Compound; Space group; System; Theory; Result
GeV2C2Sn; P3m1; -; LDA; "mass per unit volume 6.004 g/cm^3; mean nearest-neighbour (NN) spacing 2.042 Å; lattice constant a 3.269 Å; c-axis lattice parameter 9.481 Å; mean distance between the V site and its first-shell neighbors 1.920 Å"
NbHfO4; I4_1/a; -; PBE; "mass per unit volume 8.233 g/cm^3; mean nearest-neighbour (NN) spacing 2.004 Å; lattice constant a 5.091 Å; c-axis lattice parameter 10.44 Å; minimum pair distance r_min around Nb sites 1.978 Å"
CdHgS2; P3m1; -; PBEsol; "mass per unit volume 6.220 g/cm^3; mean nearest-neighbour (NN) spacing 2.534 Å; lattice constant a 4.150 Å; c-axis lattice parameter 6.751 Å; mean bond length between the S site and its 4 nearest neighbours 2.538 Å"
HgCu3C; Pm-3m; -2.4% (001) biaxial strain; PBE; "mass per unit volume 10.69 g/cm^3; mean nearest-neighbour (NN) spacing 2.136 Å; shortest center-to-vertex distance in the Cu coordination polyhedron 1.956 Å; distance from Cu to its farthest first-shell neighbor 2.046 Å; out-of-plane strain ε⊥ for the (001) orientation 2.071 %"